A surface Zn atom (bonded to 4 O; 1.7 Å below the adsorbate-free surface's top heavy atom) beside reacted ZnEt2 (split into C2H5Zn (on O) and C2H5 (on In)) on bare amorphous InGaZnO4 (coverage 0.86 per nm²) was studied in HSE06 ΔSCF on r2SCAN+rVV10 geometries (remark: its lab check passed, but had no case like this; one small patch, and a learned potential made the glass; its calibration, in a metal, may not carry over; other products may be lower), where its Zn 2p3/2 core ionization energy (relative to the vacuum level of the surface with no adsorbate, calibrated using one experimental peak) equals 1027.64 eV.